| crystal | symmetry | case | functional | remark | result |
|---|---|---|---|---|---|
| Mo2P4TaW | No. 42 | - | LDA | - | N(E) within ~0.2 eV of EF 0.402 states/eV per atom |
| TiWN | P31m | - | MN15-L | - | N(E) within ~0.2 eV of EF 0.365 states/eV per atom |
| Nb3Sn | Pm-3n | on the lattice of Mo3Sn | PBEsol | - | N(E) within ~0.2 eV of EF 1.294 states/eV per atom |
| Ag8ScTi | No. 83 | - | PBEsol | - | N(E) within ~0.2 eV of EF 0.287 states/eV per atom; isotropic shear modulus μ (Hill approximation) 47.98 GPa; Young's modulus (Voigt–Reuss–Hill average) 127.2 GPa; stiffness matrix element C11 165.4 GPa; stiffness matrix element C12 89.90 GPa; stiffness matrix element C13 108.3 GPa |
| CuPt2Y2 | No. 71 | - | BEEF-vdW | doubtful: the average over energy may be far from the value at the Fermi level itself, and can even change the other way | N(E) within ~0.2 eV of EF 0.566 states/eV per atom |
| AlSiYZn2 | No. 44 | - | LDA | - | N(E) within ~0.2 eV of EF 0.316 states/eV per atom |
| RaCd2Bi2 | P-3m1 | - | PBEsol | - | N(E) within ~0.2 eV of EF 0.079 states/eV per atom; isotropic shear modulus μ (Hill approximation) 5.84 GPa; Young's modulus (Voigt–Reuss–Hill average) 16.60 GPa; stiffness matrix element C11 60.48 GPa; stiffness matrix element C12 24.32 GPa; stiffness matrix element C13 23.09 GPa |
| Cu2PtZr | No. 63 | - | LDA | - | N(E) within ~0.2 eV of EF 0.543 states/eV per atom |
| AgPdZr4 | No. 123 | - | r²SCAN | - | N(E) within ~0.2 eV of EF 0.494 states/eV per atom; Drude ħω_p (rms average over x, y and z) 3.796 eV; Drude ħω_p (ab-plane component) 4.073 eV; ħω_p,c 3.168 eV; direction-averaged ρλ 18.12 10⁻¹⁶ Ω m²; basal-plane ρλ 15.24 10⁻¹⁶ Ω m² |
| ordered Sn0.1Ge0.9 | No. 8 | - | GFN1-xTB (tight binding) | - | N(E) within ~0.2 eV of EF 0.025 states/eV per atom |
| LaPdSi | No. 187 | -1.2% uniaxial strain along [1-100] | HSE06 | - | N(E) within ~0.2 eV of EF 0.530 states/eV per atom; average vF 5.308 10⁵ m/s; strain energy 0.961 meV atom⁻¹; uniaxial stress (+ tensile, − compressive) -1.029 GPa |
| AlPdTi | No. 194 | - | HISS | - | N(E) within ~0.2 eV of EF 0.449 states/eV per atom |
| rocksalt CZr | - | - | PBEsol | - | N(E) within ~0.2 eV of EF 0.152 states/eV per atom; average vF 5.632 10⁵ m/s; Drude ħω_p (rms average over x, y and z) 3.211 eV; direction-averaged ρλ 30.50 10⁻¹⁶ Ω m² |
| CoSn | P63/mmc | - | rVV10 | - | N(E) within ~0.2 eV of EF 1.021 states/eV per atom; average vF 3.103 10⁵ m/s |
| Sc4Co | I4/m | +1% biaxial strain in the (100) plane, other dimensions held | PBEsol | - | N(E) within ~0.2 eV of EF 1.220 states/eV per atom; strain energy 1.958 meV atom⁻¹; average of the two in-plane principal stresses (tension taken as positive) 1.538 GPa |
| ordered Ta0.125Nb0.875 | No. 123 | - | vdW-DF-cx | - | N(E) within ~0.2 eV of EF 1.540 states/eV per atom |
| BaGeIn4Si2 | No. 123 | on the lattice of BaMg4GeSi2 | r²SCAN | - | N(E) within ~0.2 eV of EF 0.487 states/eV per atom |
| HfN2NbTi2 | No. 6 | on the lattice of HfZrTi2N2 | WC | - | N(E) within ~0.2 eV of EF 0.496 states/eV per atom |
| GaNi6Ta | No. 123 | - | r²SCAN | - | N(E) within ~0.2 eV of EF 0.232 states/eV per atom |
| RbLiCdF6 | P312 | - | HISS | doubtful: a missing or small moment may come from starting with too little spin, or none | N(E) within ~0.2 eV of EF 0.940 states/eV per atom |
| GeInMg2Sr | No. 107 | - | MS-B86bl | - | N(E) within ~0.2 eV of EF 0.271 states/eV per atom |
| Si2TiW | No. 44 | - | r²SCAN | - | N(E) within ~0.2 eV of EF 0.334 states/eV per atom; average vF 5.644 10⁵ m/s; Drude ħω_p (rms average over x, y and z) 4.650 eV; direction-averaged ρλ 14.83 10⁻¹⁶ Ω m² |
| MoNb3 | No. 63 | - | OFR2 | - | N(E) within ~0.2 eV of EF 1.054 states/eV per atom |
| CGaHfTa | No. 164 | +1% biaxial strain in the (11-20) plane | r²SCAN | - | N(E) within ~0.2 eV of EF 0.278 states/eV per atom; strain energy 3.359 meV atom⁻¹; average of the two in-plane principal stresses (tension taken as positive) 3.570 GPa |
| CoMn3 | No. 221 | - | WC | doubtful | N(E) within ~0.2 eV of EF 1.384 states/eV per atom; average vF 2.808 10⁵ m/s |
| CrZr5 | No. 65 | - | PBEsol+SOC | - | N(E) within ~0.2 eV of EF 1.596 states/eV per atom; largest local spin magnetic moment μ_spin 1.950 μ_B; maximum on-site orbital magnetic moment (absolute value) 0.041 μ_B |
| In3B2P4Sb | R3m | - | HSE06 | - | N(E) within ~0.2 eV of EF 0.191 states/eV per atom |
| Al4Ni3Pt | No. 47 | on the lattice of Ru3PtAl4 | LDA (VWN) | - | N(E) within ~0.2 eV of EF 0.394 states/eV per atom |
| FeNb2 | No. 164 | at 2.5 GPa | r²SCAN | - | N(E) within ~0.2 eV of EF 0.505 states/eV per atom |
| Rh6VW | No. 187 | - | r²SCAN | - | N(E) within ~0.2 eV of EF 0.628 states/eV per atom |
| AlOSc3 | No. 47 | - | MS2 | - | N(E) within ~0.2 eV of EF 0.529 states/eV per atom |
| Cu2Mo | No. 139 | - | PBEsol | - | N(E) within ~0.2 eV of EF 0.617 states/eV per atom; average vF 5.403 10⁵ m/s; isotropic shear modulus μ (Hill approximation) 72.51 GPa; Young's modulus (Voigt–Reuss–Hill average) 194.6 GPa; stiffness matrix element C11 304.8 GPa; stiffness matrix element C12 143.6 GPa |